Simulation summary

Formula; Symmetry; Method; Formation energy from the elements [eV per atom]
rhombohedral intermetallic Rb2AuCd; #160; r2SCAN+rVV10; -0.16
orthorhombic Fe2MoO4 (iron molybdenum oxide); #74; r2SCAN; -1.60